Simulation summary

[HISS] TaW3Cu2 [Cmmm], -3% uniaxial strain along [010]: average DOS within approximately ±0.2 eV of the Fermi level = 0.499 states/eV per atom, ΔE vs. the undeformed cell = 11.51 meV per atom, uniaxial stress (tension positive) = -8.304 GPa